{"formula": "TaNb2W2Mo", "sg": "Cmmm", "xc": "r²SCAN", "energy of formation [eV per atom]": -0.1}
{"formula": "Sc₂Ti₂Sn₂O", "sg": "I4/mmm", "case": "substitutional N impurity at the O site, 1/5 substitution", "xc": "r²SCAN", "lattice constant a [Å]": 4.157, "lattice constant c [Å]": 14.89, "mean distance from the doped site to its 4 nearest neighbours [Å]": 2.057, "change in volume per atom [%]": 0.070}
{"formula": "HfSbTe", "sg": "Immm", "case": "(100)-oriented surface, 7.7 Å thick film", "xc": "SevenNet-0 (machine-learned potential)", "surface energy [J/m²]": 0.9}
{"formula": "Fe₂Co₃", "sg": "R-3m", "case": "(10-11)-oriented surface, 6.4 Å thick film", "xc": "LDA", "remark": "not the ground state", "density of states within about 0.2 eV of the Fermi level [states/eV per atom]": 1.200, "spin polarisation near the Fermi level [%]": -57.38, "largest spin moment on one atom [μB]": 2.858}
{"formula": "Y₆ZnGeN₈", "sg": "P-42m", "xc": "r²SCAN", "lattice constant a [Å]": 5.107, "lattice constant c [Å]": 10.10}
{"formula": "Ta₅W₄Pt", "sg": "P4/mmm", "xc": "PBEsol", "lowest optical phonon at the zone centre (negative if imaginary) [cm⁻¹]": 42.14}
{"formula": "MgScPtAu", "sg": "F-43m", "case": "substitutional Ag impurity at the Au site, 1/16 substitution", "xc": "r²SCAN+D3(BJ)-ATM", "substitution energy [eV]": 0.9}
{"formula": "TiNb2B2", "sg": "P4/mbm", "case": "(101) surface, 11.5 Å film", "xc": "PBEsol", "density of states within about 0.2 eV of the Fermi level [states/eV per atom]": 0.694}
{"formula": "Sn₃PtS₃Se₅", "sg": "P3m1", "case": "substitutional Bi impurity at the Pt site, 1/4 substitution", "xc": "PBEsol", "remark": "doubtful", "net spin moment of the cell [μB]": 0.000, "largest spin moment on one atom [μB]": 0.000}
{"formula": "Cu4ZnCdGe2Te8", "sg": "C2", "xc": "HSE06", "calculated band gap [eV]": 0.4}
{"formula": "NaAuS", "sg": "P6₃/mmc", "case": "neutral Au monovacancy, 24-atom host supercell, chemical potentials taken from the elemental phases", "xc": "r²SCAN", "remark": "doubtful: the cell's symmetry or starting geometry may have kept it from a lower structure", "defect formation energy [eV]": -0.4}
{"formula": "BaSrCdAs2", "sg": "Cmc21", "case": "(110) surface, 8.7 Å film", "xc": "r²SCAN+D4", "electron affinity [eV]": 1.9}
{"formula": "ordered Cd₀.₃₇₅Zn₀.₆₂₅Te", "sg": "R3m", "case": "neutral Te monovacancy (site 1 of 8), calculated in a cell of 48 atoms", "xc": "HSE06", "calculated widest gap near the Fermi level [eV]": 1.706, "calculated gap between filled and empty levels [eV]": 1.706}
{"formula": "MgZr₆Bi₂", "sg": "P31m", "xc": "TM", "density of states within about 0.4 eV of the Fermi level [states/eV per atom]": 0.808}
{"formula": "HfNbCSn", "case": "(10-10)-oriented film, film thickness ~8 Å", "xc": "LDA", "work function [eV]": 4.0}
{"formula": "Mg₅La₂Sc", "sg": "I4/mmm", "xc": "r²SCAN", "energy of formation [eV per atom]": -0.1}